r²SCAN gives Zr$_{3}$Cu$_{5}$Al$_{3}$ (P3m1, #156) a ρ of 6.42 g/cc, an E$_{coh}$ of 4.67 eV/atom and a N(E$_{F}$) of 0.279 per eV per atom.